First-principles data

Formula & System & Theory & Remark & Segregation energy referenced to an interstitial site in bulk CuAl$_2$ (negative values favor segregation) [eV] \\
\hline
C interstitial at the coincidence-site interface between θ-CuAl$_2$(001) (Al-terminated) and WC-type TaN(0001) (Ta-terminated) & energetically preferred interstitial site, solute coverage of one atom per 1.08 nm², surface unit cells matched 3:15, relative rotation 15°, 0.1% and -3.7% strain on TaN & r²SCAN & not checked against measurements; an idealized interface, with no sites tried inside the TaN & -0.51 \\